{"formula": "BaSrF4", "sg": "R-3m", "case": "(11-20) surface, 4.3 Å film", "xc": "DFT-PBE", "average nearest-neighbor distance [Å]": 2.447, "distance between the top and bottom atomic planes of the slab [Å]": 2.310, "smallest interatomic separation [Å]": 2.403}
{"formula": "hexagonal diplatinum silicide", "case": "(10-10) surface plane, 16.9 Å thin film", "xc": "DFT-PBEsol", "average nearest-neighbor distance [Å]": 2.410, "distance between the top and bottom atomic planes of the slab [Å]": 15.17, "smallest interatomic separation [Å]": 2.295}
{"formula": "RuGeO4", "sg": "#65", "case": "(010) surface plane, 6.3 Å thin film", "xc": "DFT-PBEsol", "average nearest-neighbor distance [Å]": 1.858, "distance between the top and bottom atomic planes of the slab [Å]": 5.784, "smallest interatomic separation [Å]": 1.816}
{"formula": "gallium monotelluride", "sg": "#160", "case": "isolated sheet, thickness of 2 layers", "xc": "PBE+D3(BJ)", "average nearest-neighbor distance [Å]": 2.565, "thickness d from the bottommost to the topmost atom [Å]": 13.32, "mean interlayer d-spacing [Å]": 8.302}
{"formula": "Fe5Ni", "sg": "Cmmm", "case": "(010) surface, 7.8 Å film", "xc": "DFT-PBEsol", "average nearest-neighbor distance [Å]": 2.402, "distance between the top and bottom atomic planes of the slab [Å]": 5.923, "smallest interatomic separation [Å]": 2.374}
{"formula": "Ga5P4Sb", "sg": "#44", "case": "(100) surface plane, 4.0 Å thin film", "xc": "DFT-PBE", "average nearest-neighbor distance [Å]": 2.347, "distance between the top and bottom atomic planes of the slab [Å]": 3.510, "smallest interatomic separation [Å]": 2.309}
{"formula": "In2Pt", "sg": "#225", "case": "(111) surface plane, 14.9 Å thin film", "xc": "DFT-PBE", "average nearest-neighbor distance [Å]": 2.790, "distance between the top and bottom atomic planes of the slab [Å]": 13.06, "smallest interatomic separation [Å]": 2.774}
{"formula": "CuCrS2", "sg": "R3m", "case": "(11-20) surface, 5.2 Å film", "xc": "DFT-PBEsol", "average nearest-neighbor distance [Å]": 2.231, "distance between the top and bottom atomic planes of the slab [Å]": 3.687, "smallest interatomic separation [Å]": 2.173}
{"formula": "VNbP2", "sg": "#44", "case": "(010) surface plane, 9.9 Å thin film", "xc": "DFT-PBE", "average nearest-neighbor distance [Å]": 2.421, "distance between the top and bottom atomic planes of the slab [Å]": 8.281, "smallest interatomic separation [Å]": 2.358}
{"formula": "Nb2CN", "sg": "#44", "case": "(100) surface plane, 8.9 Å thin film", "xc": "DFT-r2SCAN", "average nearest-neighbor distance [Å]": 2.144, "distance between the top and bottom atomic planes of the slab [Å]": 7.291, "smallest interatomic separation [Å]": 2.008}
{"formula": "zinc-blende CdSe", "sg": "F-43m", "case": "(110) surface, 4.4 Å film", "xc": "DFT-PBE", "average nearest-neighbor distance [Å]": 2.603, "distance between the top and bottom atomic planes of the slab [Å]": 2.623, "smallest interatomic separation [Å]": 2.603}
{"formula": "M'-YTaO4", "sg": "P2/c", "case": "(010) surface, 10.8 Å film", "xc": "DFT-PBEsol", "average nearest-neighbor distance [Å]": 1.958, "distance between the top and bottom atomic planes of the slab [Å]": 9.990, "smallest interatomic separation [Å]": 1.845}